Calculated properties

We ran DFT (PBE) on the (001) surface of Ge2Si4W3 [C2/m] (t_film = 9.0 Å) and found that its work function φ is 4.15 eV.
We ran MACE-MPA-0 (machine-learned potential) on the (110) surface of GaLiSe2 [I-42d] (t_film = 8.3 Å) and found that its specific surface energy is 0.38 J m-2.
When a freestanding sheet of I2O6S [C2/c] (thickness 1 layer) is calculated with PBE+D3(BJ), the mh* (harmonic average over directions) is 0.820 m₀.
When a freestanding sheet of HfSe8Sn3 is calculated with DFT (PBEsol) (remark: doubtful: the cell and its end members may not have kept one structure), the mixing energy relative to isostructural SnSe2 and HfSe2 sheets is 47.13 meV per atom.